compound, symmetry, case, theory, largest single-site spin moment (m_max) [Bohr magnetons]
FeMgF₄, Cmmm, "(100) facet, thickness t = 10.0 Å", PBE+U, 3.638
CrSrO₂, P4/mmm, -, PBE+U, 3.399
Ge₅HfN₈, I-4, "In_Ge defect (site 2 of 2), on 1 of 10 sublattice sites", DFT (PBE), 0.124
Sn5SiGe6, P31m, "neutral Ge vacancy (site 1 of 3), 36-atom cell", B3LYP, 0.000